DFT results

Compound  Symmetry  Method  Remark  ΔE_f [eV per atom]
Co2PdSn4  R-3m  LDA  -  -0.26
BaIr2Si2  I4/mmm  PBEsol  -  -0.82
rhombohedral SiSn9  No. 160  PET-OMat-S (machine-learned potential)  -  0.06
Ga2S5  I4/m  PET-MAD-S 1.6+D3(BJ) (machine-learned potential)  -  -0.53
hexagonal Cu2GeLa2Sn  No. 187  LDA  -  -0.62
CuPbSeTe  Amm2  optB88-vdW  doubtful: it includes the strain energy of another functional's geometry  -0.17
monoclinic BiSb3Se4Te2  No. 6  rev-vdW-DF2  -  -0.22
tetragonal CuMgSc  No. 107  PBEsol  -  -0.12
tetragonal Mg2NbPd3  No. 123  r²SCAN+rVV10  doubtful: it includes the strain energy of another functional's geometry  -0.56
rhombohedral Cd3Se4Zn  No. 160  SevenNet-0 (machine-learned potential)  -  -0.64
trigonal Au2MgYZn2  No. 164  PET-OMAD-S (machine-learned potential)  -  -0.57
Y2InAlS6  R3  r2SCAN  -  -1.65
cubic C4HfTa3  No. 221  r2SCAN  -  -0.85
CoMn  Pm-3m  HSE06  doubtful  -0.02
Ga5AlP4As2  P3m1  WC  -  -0.23
trigonal SSeSn2Te2  No. 156  BEEF-vdW  doubtful: it relaxed to a cell whose proportions differ from the given one's by over 8%  -0.18
trigonal Be2CdHgTe4  No. 156  SCAN  doubtful: it includes the strain energy of another functional's geometry  -0.28
Sr2IrAuC  P4/mmm  r2SCAN  -  -0.49
monoclinic Pd3Sn4  No. 12  PBEsol  -  -0.51
cubic Au4PdSr  No. 216  PBEsol  -  -0.38
Sr4CdO5  I4/mmm  r²SCAN+D4  -  -2.66
monoclinic Br3Cd  No. 5  r2SCAN  doubtful: it relaxed to a cell whose proportions differ from the given one's by over 8%  -0.88
rhombohedral AgBrCaSe  No. 166  SevenNet-0+D3(BJ) (machine-learned potential)  -  -1.40
rhombohedral RaSe2Sr  No. 166  PET-MAD-S 1.6 (machine-learned potential)  -  -2.28
orthorhombic HgMn3STe3  No. 38  MACE-MPA-0 (machine-learned potential)  not the ground state  -0.19
SnGe2Pb2  Cm  WC  doubtful: it includes the strain energy of another functional's geometry  0.19
tetragonal Br5FHfRb2  No. 107  r2SCAN  -  -2.26
MgZn2O3  P-3m1  SevenNet-l3i5 (machine-learned potential)  -  -1.77
CGeSi3  R3m  mBEEF  doubtful: it includes the strain energy of another functional's geometry  0.36
hexagonal Ge2Ta  No. 180  LDA  -  -0.31
cubic AuHfInZn  No. 216  LDA  -  -0.25
monoclinic AgNi3Pd  No. 15  HSE06  doubtful: the cell isn't fully relaxed  -0.09